formula; symmetry; system; theory; remark; result
orthorhombic selenium monosulfide (SeS); Fddd; (133) facet, SeS-terminated, with SeS and SeS beneath, from the bulk band edges; r2SCAN+rVV10; -; ionization potential 5.17 eV
orthorhombic rubidium cadmium trichloride (RbCdCl3); Pnma; Cd interstitial (Cd_i), at the allowed chemical potentials that minimize its formation energy; r2SCAN+rVV10 with HSE06 band edges; further charges may be stable; formation energy with Fermi level in mid gap 0.83 eV
rhombohedral TlLuTe2; R-3m; Te interstitial (Te_i); r2SCAN+rVV10 with HSE06 band edges; -; "zero phonon line (hole capture at charge -1) 0.59 eV; relaxation energy (hole capture at charge -1) 0.42 eV"
GaGeAsS; P3m1; (0001) surface, ending in S over Ga and, on the other side, ending in As over Ge; r2SCAN+rVV10; -; "mean surface energy 0.13 J/m²; cleavage energy 16.5 meV/Å²; mean tensile surface stress averaged over directions 0.1 N/m"
corundum (aluminum(III) oxide); -; defect pair of the O vacancy and a C-on-Al substitution (V_O–C_Al); PBE0; C_Al–v_O can rearrange into a lower defect; binding energy (positive if they attract) (C_Al(+1) + v_O(0) → C_Al–v_O(+1)) 1.87 eV
zinc-blende GaP; F-43m; Cd on Ga's site next to Zn on Ga's site; r2SCAN; -; transition level above valence band (-1/-2) 0.38 eV
orthorhombic Hf3O3N2; Cmcm; H interstitial (H_i); DD-RSH-CAM; further charges may be stable; "transition level above valence band (+1/-1) 3.47 eV; transition level below conduction band (+1/-1) 1.95 eV"
orthorhombic BaAl4O7; Pnma; (100) facet, terminated by 2 O, with BaAl2O beneath, from the bulk band edges; r2SCAN; -; electron affinity 3.53 eV
tetragonal CaSbTe2F; P4/nmm; -; r2SCAN+rVV10; -; "layer spacing in the crystal 15.17 Å; shortest contact between layers 3.71 Å"
rhombohedral lithium antimony hexafluoride (LiSbF6); R-3; O-on-F substitution (O_F); HSE06; -; "transition level above valence band (+1/0) 2.00 eV; transition level below conduction band (+1/0) 5.76 eV; transition level above valence band (0/-1) 5.12 eV; transition level below conduction band (0/-1) 2.64 eV"
Nb3TeI7; P3m1; Te vacancy; r2SCAN+rVV10 with HSE06 band edges; -; "unpaired electrons (charge +1) 1; unpaired electrons (charge 0) 0.00; unpaired electrons (charge -1) 1"
alpha-quartz silicon(IV) oxide; P3_221; defect pair of a Mg-on-Si substitution and a Hf-on-Si substitution (Mg_Si–Hf_Si); HSE06; "the host may rearrange around Hf_Si–Mg_Si(0); the host may rearrange around Mg_Si(0)"; binding energy (positive if they attract) (Hf_Si(0) + Mg_Si(0) → Hf_Si–Mg_Si(0)) 1.98 eV
green phase Y-211; -; (001) facet, Cu-terminated, with 2 O beneath, from the bulk band edges; HSE06; -; ionization potential 5.15 eV
alpha-AgI3O8; -; Li-on-Ag substitution (Li_Ag), Wyckoff site 2a, x = 0, y = 0, z = 0; r2SCAN with HSE06 band edges; -; "transition level above valence band (0/-2) 2.16 eV; transition level below conduction band (0/-2) 1.57 eV"
trigonal barium magnesium niobium oxide (Ba3MgNb2O9); P-3m1; (01-12) facet, terminated by half a layer of O, with BaNbO beneath, from the bulk band edges; r2SCAN; -; electron affinity 2.40 eV
tetragonal Mg2CdZnO4; I-42m; Li-on-Cd substitution (Li_Cd); r2SCAN with HSE06 band edges; further charges may be stable; "unpaired electrons (charge 0) 1; unpaired electrons (charge -1) 0.00"